Calculations on the O interstitial in wurtzite aluminium nitride (P63mc, #186) (charge-neutral) with DFT-r2SCAN yield a nearest-neighbor O–N distance of 1.47 angstrom, a k_stretch(O–N) for the nearest N of 22.2 eV/Å², a nearest-neighbor O–Al distance of 1.73 angstrom, a k_stretch(O–Al) for the nearest Al of 18.0 eV/Å², a separation of oxygen from its 2nd nearest neighbouring aluminum atom of 1.82 angstrom and a bond-stretching force constant between oxygen and its 2nd closest aluminum atom of 10.6 eV/Å².
With DFT-r2SCAN, we obtain for interstitial O in wurtzite GaN (P63mc) (charge -2) an oxygen–nitrogen separation for the 4th to 6th closest neighbouring nitrogen atoms of 2.51 angstrom and a radial spring constant between oxygen and the 4th to 6th closest nitrogen atoms of 5.9 eV/Å².